- amorphous InGaZnO4 (cooled at 270 K/ps), In atom (with a share of the trapped electrons; neighbours O at 2.10, 2.11, 2.17 and 2.18 Å; nearest metal In at 2.86 Å; 2.38 Å from the defect) at an O vacancy holding one H (charge -1; as H on metal; the missing O was bonded to 2 In and 1 Ga; nearest metals In at 1.8 Å, Ga at 2.1 Å, In at 2.4 Å, In at 3.5 Å and Ga at 3.5 Å): r2SCAN (remark: a learned potential made the glass; it may ionize in a larger cell; metals trap two of the electrons, and in HSE06 such forms are almost never as stable as charge +1) number of s electrons gained within the atom's sphere on introducing the defect 0.07